Calculated properties

compound & symmetry & system & method & remark & result \\
\hline
B1 MgO & - & Tc dopant on a Mg site, charge -1, atom: O with 5 Mg at 1.98 to 2.08 Å and 1 Tc at 2.25 Å, 2.2 Å from the defect & r2SCAN ΔSCF & such values missed their lab check & change in oxygen 1s binding energy from its perfect-crystal value -0.65 eV; O 1s BE shift due to initial-state effects, relative to the perfect lattice -0.43 eV; screening contribution to the O 1s binding-energy shift with respect to the pristine crystal -0.22 eV \\
R3c LiNbO3 with a 180° domain wall on (11-20) & - & Y wall at -1% equibiaxial strain transverse to P_s & r²SCAN & - & δ_DW (2ξ of tanh profile) 2.5 angstrom \\
am-Ga2O3 & - & O atom (neighbours Ga at 1.81 Å (which has 4 O), Ga at 1.83 Å (4 O), Ga at 1.90 Å (3 O); 3.01 Å from the defect) at an O vacancy with one H 2.6 Å away (charge -1; as H on metal; the missing O was bonded to 4 Ga; the metals nearest to the vacant site are Ga at 1.5 Å, Ga at 1.8 Å, Ga at 2.3 Å, Ga at 2.3 Å and Ga at 3.3 Å) & LAK ΔSCF on r2SCAN geometries & not checked against measurements; a learned potential made the glass; metals trap two of the electrons; without the cell's charged background, about 0.2 eV higher per unit of positive charge & O 1s binding energy relative to the average for oxygen in the defect-free film -0.13 eV \\
diffusion of the pair of substitutional S and a vacancy on Rh sites along the Σ5 (310)[001] symmetric tilt grain boundary in CsCl-type RhAl & - & - & RPBE & not checked against measurements & [001] migration barrier 1.81 eV \\
SiC & F-43m & B_C substitutional defect at a 90° Shockley partial with Si core, Burgers vector 1/6⟨112⟩, line along ⟨110⟩, glide plane (111), core structure: glide set, with the double-period reconstruction, one defect per 12.3 Å of line & dielectric-dependent r2SCAN hybrid on r2SCAN geometries & the same calculation in r2SCAN missed its lab check in Si & defect–dislocation binding energy at midgap E_F, q = +1 at the core and q = -1 in the bulk, positive for attraction 1.67 eV \\
aqueous oxidation of the SiF-Si back bond at a corner site of an H-capped Si10 cluster modelling silicon (111), by H2O2 with NH3 & - & microsolvated by 3 additional waters, 1 M etchant with its components preassociated, oxidation via a stepwise route & ωB97M-V/SMD//B3LYP-D4 & this method missed its lab check & relative electronic energy of the pre-reactive complex (separated reactants set to zero) -28.5 kJ/mol; electronic energy of TS1 (Si–O bond formation and H transfer) relative to the separated reactants -8.4 kJ/mol; E_elec rel. to isolated reactants (INT, adduct) -46.7 kJ/mol; ΔE_TS2 vs. isolated reactants, Si-O formation + Si-Si scission + O-O scission + H transfer -28.7 kJ/mol; product complex (PC) electronic energy relative to infinitely separated reactants -567.0 kJ/mol \\
homogeneous gas reaction in which PtHCl(CO)2 and AlH3 swap ligands to yield PtH2(CO)2 and AlH2Cl & - & - & PBE0-D3(BJ)//ωB97X-D3(BJ) & not checked against measurements & reaction enthalpy ΔH_r (298 K) -119.5 kJ/mol \\
structurally rearranged fluorine-bearing amorphous HfO2 that has adsorbed 6.7 HF molecules per square nanometer & - & 1.20 nm^2 surface supercell & RPBE//r2SCAN+rVV10 & a rebuilt layer, which a real surface needn't reach; one patch of a glass that a learned potential made & vacuum potential energy step change from the unmodified surface, relative to the deep-slab potential -0.32 eV \\
amorphous indium-zinc oxide (2:1 In:Zn) & - & O atom (bonded to 3 In and 1 Zn at 2.05 to 2.57 Å), melt-quench model no. 4, without defects & LAK on r2SCAN geometries & such values missed their lab check; a learned potential made the glass & ¹⁷O quadrupolar coupling constant C_Q -2.99 MHz \\
BN & - & B recoil, hexagonal BN structure, bonded to 3 N, 192-atom cell at 0 K, at r2SCAN+rVV10's lattice, kicked about 3° off [0001], 88° from pointing at a bonded neighbour, on a line that passes 0.2 Å from the N atom 3.2 Å ahead & r2SCAN molecular dynamics & - & max. PKA displacement (E_PKA = 35.7 eV) 2.39 angstrom; max. PKA displacement (E_PKA = 39.1 eV) 2.43 angstrom; max. PKA displacement (E_PKA = 42.8 eV) 2.46 angstrom \\
wurtzite GaN & P63mc & interstitial As, charge +3, no free-carrier scattering, 1e20 defects/cm³ & PBEsol (partly with r2SCAN force constants) + T-matrix and Boltzmann transport & the same calculation in r2SCAN missed its lab check on dopants that give free carriers; the defect's scattering is probably a little low; rough, as an atom is too loosely held to be harmonic & mean defect-induced phonon scattering rate at 1 THz 0.98 ns⁻¹; mean defect-induced phonon scattering rate at 1.5 THz 2.1 ns⁻¹; mean defect-induced phonon scattering rate at 2 THz 69 ns⁻¹; mean defect-induced phonon scattering rate at 3 THz 79 ns⁻¹; mean defect-induced phonon scattering rate at 4 THz 140 ns⁻¹; mean defect-induced phonon scattering rate at 6 THz 140 ns⁻¹ \\
rutile (TiO2) & - & Au dopant on a Ti site, total magnetic moment 0 μB for q = -1 and 1 μB for q = -2 & HSE & depends on the cell's size; the host also self-traps holes; a lower state was found; such values missed their lab check & emission linewidth at 0 K for hole capture by the -2 charge state 0.58 eV \\
V_O–F complex near the o-Hf0.5Zr0.5O2(100)/a-SiO2 interface & - & orthorhombic Hf0.5Zr0.5O2 side, distance to interface 1 = 0.7 Å & HISS & one site in one model; a lower state of another sort isn't counted; not checked against measurements & binding energy (positive if bound) relative to a free F atom (Fermi level at the VBM of orthorhombic Hf0.5Zr0.5O2) 1.99 eV; binding energy (positive if bound) relative to a free F atom (Fermi level at mid-gap of orthorhombic Hf0.5Zr0.5O2) 5.21 eV \\
Al(CH3)3* on Ru(10-15) at an acac precoverage of 1.8 nm⁻² & - & 1.69 nm² cell, acac: acetylacetonate & optB88-vdW//rev-vdW-DF2 & the same calculation in rev-vdW-DF2 missed its lab check on clean surfaces; an adsorbed state may be short-lived; it may split as it lands; the clean surface's cell may differ in width & weakening of adsorption relative to the clean surface (positive if weaker) 0.03 eV \\
zincblende GaAs & - & Ti at an interstitial site, charge +2, spin 1, about C3v symmetry, nucleus: Ga with 4 As at 2.44 to 2.46 Å, 6.21 Å from the atom with the most spin, mean of 3 alike & r2SCAN on HSE06 geometries & the isotropic part lacks core polarization; in a test radical the isotropic part was over 25% off the all-electron value & isotropic hyperfine parameter a(⁶⁹Ga) 4.43 MHz; ⁶⁹Ga anisotropic hyperfine parameter b (A∥ = a + 2b) 0.14 MHz \\
Si-I & - & Fe-Au pair (Fe_i–Au_Si), net charge -1, S = 2 spin state, roughly Cs-symmetric & r2SCAN on HSE06 geometries & the ground state is unsure & combined contribution of all gold atoms to the net spin magnetisation 0.14 electrons; combined contribution of all iron atoms to the net spin magnetisation 2.69 electrons; combined contribution of all silicon atoms to the net spin magnetisation 1.17 electrons \\
elementary step MoO2I2* → MoOI2* + O* on CH3-covered Mo(321) with 7.2 preadsorbed CH3 per nm² & - & cell cross-section 1.11 nm^2 & optB88-vdW//rev-vdW-DF2 & the same calculation in rev-vdW-DF2 missed its lab check on clean surfaces' barriers; the saddle has no imaginary mode on a rigid slab; the layer rearranges into a higher form than its reference, and a lower one may exist; the search may have missed a lower arrangement of the layer & E_a,app (from the gas-phase reactant) -3.23 eV; difference in gas-referenced transition-state energy between the covered and clean surfaces (covered − clean) 3.52 eV \\
NiAl & Pm-3m & Sc dopant on an Al site, rich limits from the elemental reference phases or the onset of spontaneous vacancy formation, neglecting secondary compound phases & r²SCAN & not checked against measurements & defect formation energy of dissolved Sc, Ni-rich chemical potentials, bulk Sc reference -0.71 eV; defect formation energy of dissolved Sc, Al-rich chemical potentials, bulk Sc reference 0.35 eV \\
ZnTe & F-43m & interstitial Pd & DD-RSH-CAM & a lower state may be missing; this method missed its lab check on levels & E_ZPL (electron capture, initial charge +1) 2.37 eV; E_rel (e⁻ capture at q = +1) 0.38 eV; mean phonon energy ħω for electron capture at q = +1 13 meV; classical barrier height E_b for radiationless electron capture at defect charge +1 2.64 eV; peak photon energy emitted if electron capture by the +1 charge state is radiative 1.99 eV; free-to-bound emission linewidth at 300 K (electron capture in charge state +1) 0.33 eV \\
WO3 & P21/c & Cd dopant on a W site, for atomic reservoirs at Δμ(Cd) = 0 eV and Δμ(W) = 0 eV, zero being the pure element & r2SCAN with HSE06 band edges & not checked against measurements & charge-state +4 formation energy (E_F at the VB maximum) 6.34 eV; charge-state +3 formation energy (E_F at the VB maximum) 6.84 eV; charge-state +2 formation energy (E_F at the VB maximum) 7.68 eV; charge-state +1 formation energy (E_F at the VB maximum) 8.93 eV; charge-state 0 formation energy (E_F at the VB maximum) 10.27 eV; charge-state -1 formation energy (E_F at the VB maximum) 12.35 eV \\
the aqueous cleavage of the Si-O bond of Si(OH)3-OSi(OH)3 (a cluster model of SiO2) by H3PO4 & - & 2 further explicit waters, etchant at 1 mol/L, associative path & ωB97M-V/SMD//B3LYP-D4 & this method missed its lab check & ΔG‡ at 25 °C (maximum rise in G from the reactants or any prior minimum) 68.6 kJ/mol; common logarithm of the transition-state theory (TST) rate per bond per second in 1 molar etchant at 25 °C 0.8; per-bond log_10(k_TST/L mol⁻¹ s⁻¹) at 25 °C in the dilute limit 0.8 \\
interstitial Se inside the layer in free-standing monolayer 2H-WSe2 & - & - & HSE & the same atoms are lower as another defect; may be a broken-symmetry spin state; such sites, shapes and spins missed their lab check & net spin magnetic moment (q = 0) 0.0 Bohr magnetons \\
α-cristobalite SiO2(101) with 4.9 single silanols per nm² & - & etch step H(g) → H (on its neighbour O), with none of the surface's bonds parted, though O-Si is stretched to 2.3 Å (the first reaction of H• near the Si-O back bond of (*O)2(*S)SiF; S in place of one of the site's O neighbours), 1.63 nm² cell & ωB97M-V//r2SCAN+rVV10 & not checked against measurements & initial-state adsorption energy E_ads (negative values indicate binding) 0.04 eV; reaction energy ΔE_r from the isolated reactants to the product 0.89 eV \\
H2 on the Ni-terminated (100) surface of δ-Ni2Si (axes b < a < c) bearing 13.4 Si atoms per nm² & - & cell cross-section 1.05 nm^2 & rev-vdW-DF2 & - & adsorbate H–H bond length 0.75 angstrom \\